Computed values

interstitial O in amorphous InGaZnO4 of low density (5.53 g/cm³), at a site where it rests at charge 0 as a peroxide ion, with O bonded to Zn at 1.98 Å, In at 2.17 Å, and O bonded to Ga at 1.99 Å, Zn at 2.05 Å, In at 2.57 Å by DFT (r2SCAN) (remark: a learned potential made the glass; not checked against measurements, and a related check on crystals missed; a single hole may be bound too weakly; one site in one model) => effective U of the defect 0.01 eV
V_Si near the interface of SiO₂ on the polar faces of 4H-SiC, Si-terminated (0001) 4H-SiC/SiO₂ interface 1, site 3.2 Å from it on the 4H-SiC side, bonded to 4 C by hybrid DFT (HSE06) (remark: one site in one model; this method missed its lab check) => U_eff (q = -2) 0.63 eV, U_eff (q = -3) 0.51 eV